{"compound": "CoTeO", "space_group": "#129", "method": "r2SCAN meta-GGA", "atomic volume [A^3/atom]": 17.7}
{"compound": "Nb4CoNi3Ge4", "space_group": "#121", "method": "PET-OMat-S (machine-learned potential)", "atomic volume [A^3/atom]": 14.5}